Calculated properties

## amorphous SiO2 with 4.1 OH per nm², surface O atom (bonded to Si, and to Ga of the adsorbate; level with the adsorbate-free surface's top heavy atom; one of 2 alike) beside the adsorbed product of the step O-H* + O-GaEt2* → (O)2GaEt* + C2H6 (earlier: GaEt3 binds at O-H and loses Et as C2H6), coverage 0.69 per nm²
HSE06 ΔSCF on r2SCAN+rVV10 geometries results
remark: its lab check passed, but had no case like this; one small patch, and a learned potential made the glass; the surface is metastable, as it has a lower form; the product may have lower forms
core-level O 1s binding energy (from the vacuum level of the adsorbate-free surface, calibrated to one measured line): 537.28 eV
core-level O 1s binding-energy shift (relative to the substrate's own line): -0.89 eV